r2SCAN run on indium gallium oxide (amorphous, 3 In per 1 Ga), O atom (neighbours In at 2.06 Å (which has 6 O), In at 2.07 Å (6 O), In at 2.14 Å (4 O); 3.14 Å from the defect) at an O vacancy holding one H (charge 0; as H on metal; the missing O was bonded to 2 In and 1 Ga; nearest metals In at 2.0 Å, In at 2.1 Å, In at 3.4 Å, In at 3.5 Å and In at 3.7 Å) (remark: a learned potential made the glass; this form is never the stable one in HSE06) finished: net s spin on the atom (in its PAW sphere) = 0.007 electrons, net p spin on the atom (in its PAW sphere) = 0.080 electrons
r2SCAN+rVV10 run on β-Si3N4(0001) with 6.0 NH2 and 6.0 NH per nm², etch step (*N)2(*NH)SiF + COF2(g) → (*N)2SiF2 + *NH(COF) (COF2 breaking the Si-N back bond (to *NH)), 1.50 nm² cell finished: zero-point correction to the activation barrier (from the adsorbed state) = 0.00 eV, zero-point correction to the transition-state energy (relative to the separated reactants) = 0.02 eV, zero-point correction to the adsorption energy before reaction = 0.02 eV, zero-point correction to the reaction energy (from the separated reactants to the product) = 0.06 eV
r2SCAN+rVV10 run on a-SiO2 (4.1 OH/nm²), MoO2Br2 adsorbed on a full inhibitor layer of bis(dimethylamino)dimethylsilane (bound by SiMe2(NMe2)2 + H* → SiC4H12N* + C2H7N; 2.1 per nm²), less one molecule per cell,, 1.45 nm² cell (remark: not checked against measurements; one patch of a glass that a learned potential made; the reference layer relaxed to a lower form; the slab has a lower form) finished: molecular adsorption energy (negative if bound) = -0.78 eV
B2GP-PLYP-D3(BJ)//ωB97X-D3(BJ) run on the gas-phase dissociative electron attachment e⁻ + C2HF5 → CF3 + CHF2⁻, parent molecule: pentafluoroethane (remark: not checked against measurements) finished: thermochemical threshold energy at 0 K = 3.34 eV
binary-encounter-Bethe (BEB) theory on Hartree-Fock orbitals with an ωB97M-V threshold run on gaseous Ir(thd)(CO)2, name: dicarbonyl(2,2,6,6-tetramethyl-3,5-heptanedionato)iridium (remark: not checked against measurements; Hartree-Fock's electronic state may differ from DFT's) finished: total electron-impact ionization cross section at 70 eV = 38.2 Å², total electron-impact ionization cross section at 100 eV = 38.1 Å², total electron-impact ionization cross section at 200 eV = 31.3 Å², total electron-impact ionization cross section at 500 eV = 18.9 Å², total electron-impact ionization cross section at 1000 eV = 11.6 Å²
r2SCAN+rVV10//rev-vdW-DF2 run on H2 adsorbed on Rh(111) precovered with 1.3 acac per nm², 1.57 nm² cell, acac: acetylacetonate (remark: the same calculation in rev-vdW-DF2 missed its lab check on clean surfaces; it may split as it lands; the slab's lower magnetic state isn't used; the clean surface's cell may differ in width) finished: change in adsorption energy from the clean surface (positive if weaker) = 0.01 eV
r2SCAN-D4//ωB97X-D3(BJ) run on dissociative electron attachment to gas-phase SiH2Cl yielding SiHCl⁻ + H (remark: not checked against measurements) finished: thermochemical threshold energy at 0 K = 1.38 eV
rev-vdW-DF2 run on AlClF on the Al-terminated (110) surface of Al3Ta finished: shortest bond from adsorbate Al to surface Ta = 2.63 Å, shortest bond from adsorbate Al to surface Al = 2.77 Å, shortest bond from adsorbate F to surface Al = 1.94 Å, Al-Cl bond length within the adsorbate = 2.13 Å, Al-F bond length within the adsorbate = 1.82 Å